The (110) surface of Ge2N2O (space group Imm2) (8.8 Å film) was studied in GGA-PBE, where its ionization energy equals 6.8 eV.

Within GGA-PBE, the Zn_{In} defect in zinc-blende indium arsenide (space group #216) (1 out of 16) is found to have a substitution energy of 0.5 eV.

Within GGA-PBE, a (11-20) slab of dimolybdenum nitride (Mo2N) (space group #166) (7.3 Å thick) is found to have a density of states within about 0.2 eV of the Fermi level of 0.878 states/eV per atom.

Within PBE0, the N_{S} defect (3-fold site) in Sr2MgB2S6 (space group #12) (1 out of 18) is found to have a calculated gap between filled and empty levels of 2.625 eV, a net spin moment of the cell of 1 μB and a largest spin moment on one atom of 0.383 μB.

Within GGA-PBE, β-AlGaO3 (remark: doubtful: it includes the strain energy of another functional's geometry) is found to have a formation energy of -2.4 eV per atom.

The (0001) surface of SiSn (space group P-6m2) (14.1 Å film, hydrogen-capped) was studied in PET-OMAD-S (machine-learned potential), where its surface energy relative to the bulk and H2 molecules equals 0.423 J/m².

Within r²SCAN, ordered BeSe0.5S0.5 (space group #115) is found to have a volume of 16 Å³ per atom.

A neutral Li-on-Na antisite in NaLiTa2O6 (space group R3) (40-atom cell, from the pure elements) was studied in MACE-MPA-0 (machine-learned potential), where its formation energy equals -0.3 eV.